| formula | symmetry | system | functional | remark | result |
|---|---|---|---|---|---|
| Cu4ZnAl3 | Pmma | - | DFT (LDA) | - | density of states within about 0.4 eV of the Fermi energy 0.203 states/eV per atom |
| Ni3 Ti1 Zn2 | P-3m1, #164 | - | BEEF-vdW | - | density of states within about 0.4 eV of the Fermi energy 0.702 states/eV per atom |
| Ca1 Ga6 Pt4 | P-6m2, #187 | silver on the platinum site (Ag_Pt) (10-fold site), 1 in 12 | DFT-PBEsol | - | density of states within about 0.4 eV of the Fermi energy 0.352 states/eV per atom |
| Al4 Co2 Cu1 Ru1 | I4/mmm, #139 | neutral copper-on-ruthenium antisite defect (Cu_Ru), 32-atom cell | DFT-HSE06 | - | density of states within about 0.4 eV of the Fermi energy 0.179 states/eV per atom |
| Ga3 Pd1 Rh2 Sc3 | P31m, #157 | neutral scandium-on-gallium antisite defect (Sc_Ga), 27-atom cell | MGGAC | - | density of states within about 0.4 eV of the Fermi energy 0.604 states/eV per atom |
| Y6BiP2Te3 | P-1 | - | DFT-HSE06 | - | density of states within about 0.4 eV of the Fermi energy 0.276 states/eV per atom |
| Nb1 Se6 Te2 W3 | Pm, #6 | - | r²SCAN+rVV10+SOC | - | density of states within about 0.4 eV of the Fermi energy 0.282 states/eV per atom |
| D019 Ti3Sn | - | cadmium on the tin site (Cd_Sn), 1 in 6 | rVV10 | - | density of states within about 0.4 eV of the Fermi energy 1.238 states/eV per atom |
| Ge1 Si4 Sn1 | P3m1, #156 | neutral silicon-on-tin antisite defect (Si_Sn) (next to 3 Ge and 1 Si), 36-atom cell | DFT-PBEsol | - | density of states within about 0.4 eV of the Fermi energy 0.077 states/eV per atom |
| Mo3 S5 Se5 Ta2 | P1, #1 | bismuth on the molybdenum site (Bi_Mo) (next to 4 S and 2 Se), 1 in 6 | MS-PBEl | - | density of states within about 0.4 eV of the Fermi energy 0.412 states/eV per atom |
| Co8 N1 | Fm-3m, #225 | carbon on the nitrogen site (C_N), 1 in 4 | DFT-r2SCAN | - | density of states within about 0.4 eV of the Fermi energy 0.852 states/eV per atom; spin polarization P close to the Fermi level -65.97 %; net spin magnetisation per cell 54.31 Bohr magnetons; maximum site-projected spin moment 2.111 Bohr magnetons |
| ordered Hf0.5Zr1.5SnN | P3m1, #156 | neutral zirconium-on-hafnium antisite defect (Zr_Hf), 32-atom cell | DFT-HSE06 | doubtful | density of states within about 0.4 eV of the Fermi energy 0.409 states/eV per atom |
| Au5 Ba2 Pt5 | Pmmm, #47 | palladium on the gold site (Pd_Au) (6-fold site), 1 in 10 | DFT-PBEsol | - | density of states within about 0.4 eV of the Fermi energy 0.510 states/eV per atom |
| Ca8BiSb5 | I-4 | - | optB86b-vdW | - | density of states within about 0.4 eV of the Fermi energy 0.622 states/eV per atom |
| Co2NiAgAl4 | Cmmm | neutral Ag-on-Al antisite, 32-atom cell | DFT-HSE06 | - | density of states within about 0.4 eV of the Fermi energy 0.281 states/eV per atom |
| Nb1 Ti2 Zn1 | P4/mmm, #123 | neutral missing niobium atom (V_Nb), 32-atom cell | DFT (LDA) | - | density of states within about 0.4 eV of the Fermi energy 1.141 states/eV per atom |
| Ca1 N1 Rh1 | P4_2/mmc, #131 | - | DFT (LDA) | - | density of states within about 0.4 eV of the Fermi energy 0.430 states/eV per atom |
| ZrTe | P-6m2 | Cd substituting for Zr, 1 in 18 | DFT-r2SCAN | - | density of states within about 0.4 eV of the Fermi energy 0.334 states/eV per atom |
| γ-Ti3O5 | C2/c | - | MVS | doubtful: the average over energy may be far from the value at the Fermi level itself, and can even change the other way | density of states within about 0.4 eV of the Fermi energy 0.693 states/eV per atom |
| Ni5 P1 Pt6 | Immm, #71 | palladium on the nickel site (Pd_Ni) (site 3 of 3), 20% Pd | DFT-r2SCAN | - | density of states within about 0.4 eV of the Fermi energy 0.892 states/eV per atom; spin polarization P close to the Fermi level -53.21 %; net spin magnetisation per cell 4.989 Bohr magnetons; maximum site-projected spin moment 1.036 Bohr magnetons |
| Pd2 Ru1 Ta1 | P4/mmm, #123 | - | optPBE-vdW | - | density of states within about 0.4 eV of the Fermi energy 0.652 states/eV per atom |
| Al1 Ir2 Zn1 | P4/mmm, #123 | - | HSE12 | - | density of states within about 0.4 eV of the Fermi energy 0.176 states/eV per atom |
| CaCuO2 | P4/mmm | Sn substituting for Cu, 25% Sn | r²SCAN+SOC | - | density of states within about 0.4 eV of the Fermi energy 0.212 states/eV per atom |
| Au1 Co2 Sn1 | Pmmm, #47 | under +1% of biaxial strain in the (100) plane ({110} on the underlying tetragonal axes) | DFT-r2SCAN | - | density of states within about 0.4 eV of the Fermi energy 0.810 states/eV per atom; spin polarization P close to the Fermi level -54.40 %; maximum site-projected spin moment 1.589 Bohr magnetons |